Simulation summary

| formula | symmetry | theory | remark | bulk modulus B [GPa] | expt. |
|---|---|---|---|---|---|
| ZrSnS4 | P2/m, monoclinic | PBE+D3(BJ) | - | 35 | - |
| LiCd5Ag6Sn4 | Fmm2, orthorhombic | PET-MAD-S 1.6 (machine-learned potential) | doubtful: it relaxed to a cell whose proportions differ from the given one's by over 8% | 60 | - |
| MgSiO3 | C2/m | MACE-MPA-0 (machine-learned potential) | - | 170 | MgSiO3 (Ca-poor pyroxene): bulk modulus = 108 GPa (adiabatic) |
| InGa2Al2As5 | R3m, rhombohedral | PET-MAD-S 1.6 (machine-learned potential) | - | 63 | - |